Simulation summary

| compound | space group | functional | remark | magnetic moment per atom [μB/atom] |
|---|---|---|---|---|
| SrTcO3 | Pnma | r2SCAN | - | 0.00 |
| MgAs$_2$O$_4$ | P4$_2$/mbc, #135 | r²SCAN+U | - | 0.00 |
| U$_4$CN$_3$ | R-3m, #166 | r2SCAN | the magnetic order is undecided | 0.00 |
| KBaAlMoO$_6$ | F-43m, #216 | r2SCAN | - | 0.00 |
| SrIrTlH6 | F-43m | r2SCAN | - | 0.00 |
| Mn8Sb15O29(AsO4) | Pm | r²SCAN+U | - | 0.00 |
| Sr$_3$Cu$_2$In$_3$ | C2/m, #12 | r2SCAN | - | 0.00 |
| Li$_2$SnTeO$_6$ | Pnn2, #34 | r²SCAN+rVV10 | - | 0.00 |
| Ba$_3$Sc$_2$N$_4$ | C2/c, #15 | r2SCAN | - | 0.00 |
| Zr$_4$Co$_7$Si$_6$ | Im-3m, #229 | r2SCAN | - | 0.05 |
| Zr$_3$Sn | Cmcm, #63 | r2SCAN | - | 0.00 |
| Sc4Pb2CN2 | P-3m1 | r2SCAN | the magnetic order is undecided | 0.08 |